Within DFT (PBEsol), TaVCrRu (P4mm) is found to have an atomic volume of 13.7 Å³ per atom. Within HSE06 hybrid DFT, Cs₄BeP₂ (R3̄m) is found to have a compression modulus of 15 GPa. ZnAlPSe (R3m) (+2.4% biaxial strain in the (0001) plane) was studied in PET-OMAD-S (machine-learned potential), where its strain energy E_s equals 11.39 meV per atom and its half-trace of the in-plane stress tensor (compression negative) equals 3.457 GPa. CsMgAuTe2 (Cmme) was studied in r²SCAN+SOC, where its atomic volume equals 36.3 Å³ per atom. ScGaAl₂N₄ (P4mm) was studied in MS0, where its CBM effective mass equals 0.31 mₑ. Within HSE06 hybrid DFT, RbLiGa₂S₄ (I4̄) (+1% biaxial strain in the (100) plane) is found to have an atomic volume of 24.3 Å³ per atom. Within HSE06 hybrid DFT, Sb₂TlO₄F (C2/m) is found to have a calculated VBM–CBM gap of 1.89 eV. Within vdW-DF, Mg₃CuAg₂ (P4/mmm) (on the lattice of Mg3AuAg2) is found to have a DOS within ~0.2 eV of E_F of 0.318 states/eV per atom. rock-salt zinc sulfide was studied in DFT-LDA, where its DOS within ~0.2 eV of E_F equals 0.255 states/eV per atom and its average v_F equals 3.885 10⁵ m/s. SrLaCu₂As₂ (P3̄m1) was studied in DFT (PBEsol), where its calculated VBM–CBM gap equals 0.00 eV. Experiment gives unstrained HfO2 (phase not stated) a refractive index of 1.95 (infrared). Within G0W0+BSE, HfO₂ (hafnium oxide) (Pca2₁) (-3% uniaxial strain along [001]) is found to have a refractive index n at 589 nm with electron-hole interaction of 2.243. Within DFT (PBEsol), Cd2GeSiN4 (I-4) is found to have an atomic volume of 12.3 Å³ per atom.